r2SCAN on r2SCAN+rVV10 geometries predicts that a slab model of the orthorhombic Pca21 HfO$_2$ (111) surface (free-standing, 6 cation layers) (P ∥ c, 1 × (OH⁻ at +P, H⁺ at −P), 2 Y_Hf + 1 V_O per 45 Å² cell, dopants in the −P surface cation layer) (remark: not checked against measurements; includes a lasting rearrangement of the host) has a solution energy relative to bixbyite Y$_2$O$_3$ and monoclinic HfO$_2$ of -0.471 eV per Y.

r2SCAN on r2SCAN+rVV10 geometries predicts that a free-standing (001) slab of monoclinic (P21/c) Hf$_{0.5}$Zr$_{0.5}$O$_2$ with 6 cation layers (layer-ordered Hf/Zr, (2×1) surface cell, no adsorbates, 2 Y on Hf sites with 1 O vacancy per 53 Å² cell, dopants in the middle layers) (remark: not checked against measurements) has a solution energy relative to bixbyite Y$_2$O$_3$ and monoclinic HfO$_2$ of 0.592 eV per Y.

PBEsol on r2SCAN+rVV10 geometries predicts that the 6-cation-layer rutile (P42/mnm) TiO$_2$(110) slab in vacuum (unpassivated slab, 2×1 in-plane supercell, 1 Y in place of Ti and 1 H interstitial per 38 Å², dopants mid-slab) (remark: not checked against measurements) has a solution energy (taking up bixbyite Y2O3 and H2O and giving off rutile TiO2) of 0.664 eV per Y and an absolute difference in vacuum-level step between the doped and undoped films of 0.42 eV.